formula  space group  system  functional  remark  result
HgCdSSe  P3m1  -  PET-OMat-S (machine-learned potential)  -  bulk modulus 46 GPa
In4PAsBiSb  Pm  -  DFT (r2SCAN)  -  volume 31.7 Å³ per atom
Pt3Se2  R32  -  rev-vdW-DF2  -  formation energy 0.02 eV per atom
BaSrAu4Sn4  P4mm  -  PET-OMat-S (machine-learned potential)  -  formation energy -0.60 eV per atom
Pb2Hf2ZrO8  C2/m  at 15 GPa  DFT (PBEsol)  -  hole mass (harmonic mean over directions) 0.746 m_e; median energy of the optical transitions 7.181 eV
Sr2NiAg  P6_3/mmc  -  DFT (PBEsol)  -  bulk modulus 25 GPa
Sb8S9  R-3m  under uniaxial strain of -0.8% in the [1-100] direction  rev-vdW-DF2  -  volume 25.0 Å³ per atom
Sn4SSe2Te  P4/mmm  -  DFT (PBEsol)  -  density 6.099 g/cm³; mean distance to the nearest neighbour 2.920 Å; lattice constant a 4.251 Å; lattice constant c 11.94 Å; mean distance from the Sn site to its 6 nearest neighbours 3.000 Å
δ-AuSn  P6_3/mmc  -  WC  -  density of states within about 0.2 eV of the Fermi level 0.326 states/eV per atom; mean Fermi velocity 11.44 10⁵ m/s
Sc3CrN  Pm-3m  -  DFT (r2SCAN)  not the ground state  formation energy -0.80 eV per atom
Sr2LuO3F  P4/nmm  -  SevenNet-0+D3(BJ) (machine-learned potential)  -  lowest optical phonon at the zone centre (negative if imaginary) -86.87 cm⁻¹
SrCoGaO6  P-31m  -  v2-sregTM  doubtful: the cells may be in different spin or electronic states, so their differences needn't come from the stated change  magnetic moment 0.25 μB per atom
Sr2Bi2O7  C2/m  -  HSE06+BSE  -  binding energy of the lowest direct exciton 1.052 eV; energy of the lowest bright exciton 1.828 eV; onset of strong absorption (10 per μm) 1.845 eV
PbSi8C  R3m  -  PET-OMat-S (machine-learned potential)  -  formation energy 0.36 eV per atom
Fe3Ir2Ni5  P3m1  under uniaxial strain of +3% in the [0001] direction  DFT (PBEsol)  -  lattice constant a 2.559 Å; lattice constant c 20.77 Å; density 11.92 g/cm³; mean distance to the nearest neighbour 2.507 Å; shortest distance from Ni to its first shell of neighbours 2.475 Å; longest distance from Ni to its first shell of neighbours 2.613 Å
In5AlP3Sb3  Amm2  -  DFT (r2SCAN)  -  volume 24.3 Å³ per atom